First-principles data

Crystal, System, Theory, Remark, Core-level Si 2p binding-energy shift (relative to the mean line inside the Si) [eV]
SiO₂-covered Si(001) (model #2), "Si atom (bonded to 1 H at 1.48 Å, 2 O at 1.64 to 1.65 Å and 1 Si at 2.45 Å; 0.9 Å into the amorphous SiO2 from the interface) in a stack", r2SCAN ΔSCF on HSE06 geometries, atoms' shifts narrowly missed their lab check; one small model of the interface; the frozen core made Si's shifts 12% too large in test molecules; includes this model's interface dipole, 2.41